Task: estimate the GGA-PBEsol result for SrCdSi [I-4m2] (on the lattice of SrAgSi).
Answer: basal-plane resistivity due to electron-phonon scattering at 300 K 48.77 μΩ-cm, phonon resistivity ρ_ph parallel to c at T = 300 K 94.47 μΩ-cm, electron-phonon coupling constant λ 0.469 and electron mean free path λ (300 K) 4.238 nm

Task: estimate the GGA-PBEsol result for Zr2LiAu [P4/mmm] (at the lattice parameters of Zr2PdAu) (remark: doubtful).
Answer: basal-plane resistivity due to electron-phonon scattering at 300 K 39.72 μΩ-cm, phonon resistivity ρ_ph parallel to c at T = 300 K 43.15 μΩ-cm, electron-phonon coupling constant λ 1.075 and electron mean free path λ (300 K) 2.145 nm

Q: What does r²SCAN give for YAuCu [I4mm]?
A: The basal-plane resistivity due to electron-phonon scattering at 300 K is 17.47 μΩ-cm, the phonon resistivity ρ_ph parallel to c at T = 300 K is 15.60 μΩ-cm, the electron-phonon coupling constant λ is 0.308 and the electron mean free path λ (300 K) is 9.667 nm.

Q: What does GGA-PBEsol give for In2AlP3 [P-3m1]?
A: The basal-plane resistivity due to electron-phonon scattering at 300 K is 44.48 μΩ-cm, the phonon resistivity ρ_ph parallel to c at T = 300 K is 41.66 μΩ-cm, the electron-phonon coupling constant λ is 1.009 and the electron mean free path λ (300 K) is 2.950 nm.

Task: estimate the r²SCAN result for Ta3Cu2Al3 [P3m1] (remark: doubtful).
Answer: basal-plane resistivity due to electron-phonon scattering at 300 K 87.48 μΩ-cm, phonon resistivity ρ_ph parallel to c at T = 300 K 113.2 μΩ-cm, electron-phonon coupling constant λ 0.649 and electron mean free path λ (300 K) 7.553 nm

Task: estimate the r²SCAN result for InGaTe2 [P4/mmm] (under 6 GPa).
Answer: basal-plane resistivity due to electron-phonon scattering at 300 K 18.33 μΩ-cm, phonon resistivity ρ_ph parallel to c at T = 300 K 16.37 μΩ-cm, electron-phonon coupling constant λ 0.645 and electron mean free path λ (300 K) 8.897 nm

Task: estimate the r²SCAN result for ZrMo2N [P4/nmm].
Answer: basal-plane resistivity due to electron-phonon scattering at 300 K 18.95 μΩ-cm, phonon resistivity ρ_ph parallel to c at T = 300 K 58.44 μΩ-cm, electron-phonon coupling constant λ 0.688 and electron mean free path λ (300 K) 7.588 nm

Q: What does r²SCAN give for Ta2MoZn [P4/mmm]?
A: The basal-plane resistivity due to electron-phonon scattering at 300 K is 17.50 μΩ-cm, the phonon resistivity ρ_ph parallel to c at T = 300 K is 17.55 μΩ-cm, the electron-phonon coupling constant λ is 0.203 and the electron mean free path λ (300 K) is 12.77 nm.